Calculations on a neutral Mg vacancy in MgCd2PAs (#156) (30-atom supercell, elemental reference states) with GGA-PBEsol yield a formation energy of 2.08 eV.

With DFT-LDA, we obtain for neutral antisite Al on the Ga sublattice in GaAlO3 (#148) (40-atom supercell, elemental reference states) (remark: doubtful: it includes the strain energy of another functional's geometry) a formation energy of -2.90 eV.

Calculations on neutral antisite Te on the Se sublattice in ordered GaTe0.5Se0.5 (#187) (32-atom supercell, elemental reference states) with PBE+D3(BJ) yield a formation energy of 0.45 eV.

Calculations on a neutral N vacancy (next to 2 Al and 2 Ga) in AlGaN2 (P-4m2) (32-atom cell, from the pure elements) with GGA-PBE (remark: doubtful: it includes the strain energy of another functional's geometry) yield a formation energy of 4.28 eV.

Calculations on a neutral O vacancy in C-type lanthanum(III) oxide (40-site supercell, μ_La at the La-rich limit) with GGA-PBEsol yield a formation energy of 0.56 eV.

Calculations on a neutral Al vacancy (site 3 of 5) in ordered AlP0.8As0.2 (#160) (70-atom supercell, elemental reference states) with PBE+D3 (remark: doubtful: it includes the strain energy of another functional's geometry) yield a formation energy of 5.21 eV.

Calculations on a neutral O vacancy (site 7 of 8) in Al2TaVO8 (Cm) (36-atom cell, from the pure elements) with GGA-PBEsol yield a formation energy of 4.45 eV.

Calculations on neutral antisite Pb on the Ca sublattice in CaPbTi2O6 (#99) (40-atom supercell, elemental reference states) with PET-OMat-S (machine-learned potential) (remark: doubtful: it relaxed to a cell whose proportions differ from the given one's by over 8%) yield a formation energy of 3.73 eV.

Calculations on a neutral Al vacancy (site 1 of 4) in ZnAl6SiN8 (Pm) (32-atom cell, from the pure elements) with GGA-PBE yield a formation energy of 8.80 eV.

Calculations on a neutral H interstitial defect in Ag3CuI4 (#215) (32-atom supercell, elemental reference states) with MACE-MPA-0+D3(BJ) (machine-learned potential) yield a formation energy of 0.82 eV.

With PET-OMat-S (machine-learned potential), we obtain for a neutral Li interstitial in LiSnCl3 (R3c) (30-atom cell, from the pure elements) a formation energy of -0.65 eV.

With PET-OMat-S+D3(BJ) (machine-learned potential), we obtain for a neutral Te vacancy (next to 3 Hg and 1 Zn) in ordered Hg0.5Zn0.5Te (#160) (biaxial ε_∥ = +2.4% in (0001) ({111} in cubic indices), 28 atoms/cell, μ_i from the pure elements) a formation energy of 1.67 eV.

Calculations on a neutral O vacancy (3-fold site) in InScO3 (#194) (30-atom supercell, elemental reference states) with GGA-PBEsol yield a formation energy of 6.37 eV.

With GGA-PBEsol, we obtain for a neutral Li vacancy (next to 3 Bi and 9 Li) in Li5Bi (#155) (24-site supercell, μ_Bi at the Bi-rich limit) (remark: doubtful: it includes the strain energy of another functional's geometry) a formation energy of 0.20 eV.

Calculations on a neutral Nb vacancy in AlB2-type niobium diboride (#191) (24-site supercell, μ_Nb at the Nb-rich limit) with SCAN (remark: doubtful: it includes the strain energy of another functional's geometry) yield a formation energy of 1.84 eV.

Calculations on a neutral Hf vacancy in ordered Hf0.5Ti0.5O2 (#7) (24-atom supercell, elemental reference states) with GGA-PBEsol yield a formation energy of 16.42 eV.

With DFT-LDA, we obtain for a neutral Ge vacancy (site 6 of 6) in SiGe (Cm) (36-atom cell, Ge-rich) a formation energy of 2.95 eV.

With GGA-PBEsol, we obtain for a neutral Ti vacancy (next to 8 Si and 4 Ti) in ordered TiSi0.875Ge0.125 (#10) (32-atom supercell, elemental reference states) (remark: doubtful: it includes the strain energy of another functional's geometry) a formation energy of 1.91 eV.

Calculations on a neutral Ge vacancy (site 2 of 6) in Ge3Si (P3m1) (32-atom cell, Ge-rich) with PET-MAD-S 1.6 (machine-learned potential) yield a formation energy of 2.59 eV.

Calculations on a neutral V interstitial in TaVC (P3m1) (27-atom cell, from the pure elements) with SevenNet-l3i5 (machine-learned potential) yield a formation energy of 2.70 eV.

Calculations on neutral antisite Ru on the Mg sublattice in MgRuSn4 (#140) (24-atom supercell, elemental reference states) with MACE-MPA-0 (machine-learned potential) yield a formation energy of 0.61 eV.

With GGA-PBEsol, we obtain for a neutral O vacancy (site 3 of 3) in θ-Al2O3 (C2/m) (30-atom cell, Al-rich) a formation energy of 1.63 eV.

With GGA-PBE, we obtain for a neutral N vacancy (next to 1 Al) in ordered In0.5Ga0.25Al0.25N (#6) (32-atom supercell, elemental reference states) a formation energy of 1.96 eV.

Calculations on a neutral Sn interstitial in ordered Sn0.2Ge0.8Se0.2Te0.8 (#8) (30-atom supercell, elemental reference states) with TPSS (remark: doubtful: it includes the strain energy of another functional's geometry) yield a formation energy of 2.00 eV.